Calculated properties

According to G0W0 from r2SCAN, with spin-orbit coupling where it matters, averaged at 300 K, over all directions, ordered Ga0.875Al0.125Sb0.5As0.5 (space group Pm, No. 6) has a direction-averaged hole mass from G0W0 of 0.22 m₀.
At the r²SCAN level, BeSiN2 (space group Pmc21) shows a largest principal value of the r2SCAN BTE lattice thermal conductivity tensor at 300 K of 274.58 W m-1 K-1.
At the GGA-PBEsol level, Th2C3 (dithorium tricarbide) (space group I-43d, No. 220) shows a mass density of 10.94 g/cm^3, an E_hull (compound itself excluded from the hull) of -42 meV per atom and a total density of states (TDOS) at EF of 0.43 per eV per atom.
At the r2SCAN+rVV10 level, In5Ga3Te20 (space group I-4) shows a calculated Kane energy EP of the lowest direct interband transition of 1.19 eV.
According to r2SCAN+rVV10, IrZnTe (space group F-43m, No. 216) has a mean atomic volume of 19.1 Å3/atom.
At the r2SCAN's bands fitted to HSE06's (with spin-orbit coupling) level, TaCu2RbTe4 (space group Ama2, No. 40) (temperature: 300, bands: hse06, carriers: electrons, doping: 19) shows an electronic band gap used (HSE06 hybrid functional, spin-orbit effects included) of 1.70 eV.
According to Boltzmann equation in PET-MAD, on a structure that the potential relaxed and DFT didn't, 3R-CuYO2 (temperature: 300) has a fractional contribution of the wave-like channel to κph at T = 300 K from the BTE using a machine-learning potential (MLP) of 0.53 %, a four-phonon scattering fraction for heat-carrying phonons at 300 K (BTE, MLIP) of 16.5 %, a κ-weighted median phonon MFP (MLIP, BTE, 300 K) of 140.6 nm, a κph(300 K) along a from Boltzmann transport with a machine-learned force field of 19.42 W m-1 K-1, a bb component of the lattice thermal conductivity tensor at 300 K (BTE with MLIP force constants) of 19.42 W m-1 K-1 and a c-axis κ_lat at 300 K from Boltzmann transport with a machine-learned force field of 24.97 W m-1 K-1.
According to r2SCAN+U, ordered Hf0.25Ti0.75O2 (space group P-4m2, No. 115) has a B0 of 193 GPa.
At the r2SCAN+U level, BiVO4 (bismuth orthovanadate) (space group P2_1/c, No. 14) shows a magnetic moment of 0.00 Bohr magnetons per atom.
According to r²SCAN, the (010) surface of CsScHf3O8 (space group Cm) has a surface energy of 1.57 J/m2.
At the Boltzmann equation in PET-MAD, on a structure that the potential relaxed and DFT didn't level, MgZrO3 (space group R-3) (temperature: 300) shows a fractional contribution of the wave-like channel to κph at T = 300 K from the BTE using a machine-learning potential (MLP) of 5.75 %, a four-phonon scattering fraction for heat-carrying phonons at 300 K (BTE, MLIP) of 4.5 %, a κ-weighted median phonon MFP (MLIP, BTE, 300 K) of 42.3 nm, a κph(300 K) along a from Boltzmann transport with a machine-learned force field of 8.59 W m-1 K-1, a bb component of the lattice thermal conductivity tensor at 300 K (BTE with MLIP force constants) of 8.59 W m-1 K-1 and a c-axis κ_lat at 300 K from Boltzmann transport with a machine-learned force field of 8.85 W m-1 K-1.
According to r2SCAN+rVV10, IrSiS (space group P2_1/c, No. 14) has a mass density of 8.83 g/cm^3, an E_hull (compound itself excluded from the hull) of -35 meV per atom and a cohesive energy per atom of 5.89 eV atom⁻¹.
According to HSE, Al3V8B11O33 (space group R32, No. 155) has a calculated direct band gap of 3.07 eV.
At the r2SCAN+DMFT at 600 K with no U on the anions and a fixed double counting level, CsCo2As2 (space group P-3m1) shows a DMFT-calculated visible light transmission (VLT) through a 10 nm metal layer of 49 %, a PM-phase bandgap Eg in the DMFT calculation of optical spectra of 0.0 eV, a ∫σ_DMFT(ω)dω/∫σ_band(ω)dω for ħω below 0.5 eV of 83 %, a DMFT absorption coefficient at 5000 nm of 25.7 per μm, a 5000 nm optical reflectivity within DMFT of 79 % and a DMFT solar absorptance of a flat surface of 54 %.
At the a fit to the RPA's screening (on r2SCAN's bands) level, BaTe3O8 (space group P4_2/m, No. 84) shows a range-separation parameter μ of 1.39 Å⁻¹.
According to r2SCAN+rVV10, Cd2AsBr (space group I-42d, No. 122) has an averaged effective mass of the heavier carrier type (electron or hole) of 1.05 m₀.
According to r²SCAN, Pt2LaSr7 (space group Cmmm, No. 65) has a mean atomic volume of 45.0 Å3/atom.
According to Boltzmann equation in PET-OMat, on a structure that the potential relaxed and DFT didn't, MoNiBa2O6 (space group Fm-3m, No. 225) (temperature: 300, grain: 50) has a mean LTC in 50 nm grains at 300 K from Boltzmann transport calculations using a machine-learned force field of 3.55 W m-1 K-1.
At the r2SCAN+rVV10 level, the (120) surface of WOCl4 (space group I4) shows a surface energy of 0.13 J/m2.
According to DD-RSH-CAM, CdPrRbS3 (space group P6_3mc, No. 186) (remark: 4f levels left out) has a calculated DD-RSH-CAM Eg(min. direct) − Eg(fundamental) of 0.00 eV.
According to r2SCAN+D4, BiAsO2S (space group P2_1/c, No. 14) has a shear modulus μ of 22 GPa and a Young's modulus E of 56 GPa.
According to r2SCAN+rVV10, Al2CdSiN4 (space group Pc, No. 7) has a mean atomic volume of 11.1 Å3/atom.
According to DD-RSH-CAM, MgBeO2 (space group I-42d) has a calculated VBM–CBM gap of 8.62 eV.
According to linear response in r2SCAN, Zr4Mg4Y (space group I4/mmm, No. 139) (spin-orbit: if heavy) has an electron-phonon coupling constant λ of 0.71.
At the r2SCAN+rVV10 level, SnCrCuS3 (space group Pnma, No. 62) shows a mass density of 4.90 g/cm^3, an E_hull (compound itself excluded from the hull) of 86 meV per atom and a cohesive energy per atom of 4.05 eV atom⁻¹.
At the r²SCAN level, Cr3V3C (space group Fd-3m, No. 227) shows a mass density of 6.65 g/cm^3, an E_hull (compound itself excluded from the hull) of 154 meV per atom, a cohesive energy per atom of 4.68 eV atom⁻¹ and a total density of states (TDOS) at EF of 0.24 per eV per atom.
According to r2SCAN+rVV10, BeZnCd2S4 (space group I-4, No. 82) has a B0 of 75 GPa.
According to r²SCAN, GaCoBe2Lu2O8 (space group P2_1/c, No. 14) (temperature: 300) has a largest principal value of the r2SCAN BTE lattice thermal conductivity tensor at 300 K of 12.81 W m-1 K-1, a directionally averaged lattice thermal conductivity κl at 300 K for a monoisotopic composition (Peierls–Boltzmann equation, r2SCAN) of 11.38 W m-1 K-1, a four-phonon scattering rate of heat-carrying phonons normalized to their total rate at 300 K (Boltzmann equation, r2SCAN functional) of 3.0 %, a r2SCAN BTE mean free path Λ50 at 50% thermal conductivity accumulation at 300 K of 100.2 nm, a κ_lat along the a axis at 300 K from the phonon Boltzmann equation in r2SCAN of 12.80 W m-1 K-1 and a lattice thermal conductivity along the b axis at 300 K (BTE, r2SCAN) of 12.34 W m-1 K-1.
According to r²SCAN, ordered ZnSn0.5Si0.5N2(1 1 0) surface (space group I-4, No. 82) has a surface energy of 1.96 J/m2.
At the r²SCAN level, AuAg2Ge2Si3P6(1 1 1) surface (space group Cm, No. 8) (remark: perhaps lowered by a distortion) shows a surface energy of 1.00 J/m2.
At the r²SCAN level, CuOs2Ru3V3Ge (space group R3m, No. 160) shows a calculated VBM–CBM gap of 0.00 eV.
As measured, NiAs (P63/mmc) has a formation enthalpy of -72 kJ/mol (hexagonal, 298 K). At the the RPA on formation and cohesion (on r2SCAN's orbitals) level, niccolite (nickel monoarsenide) (remark: from grey As) shows a formation energy in the random phase approximation of -0.26 eV atom⁻¹.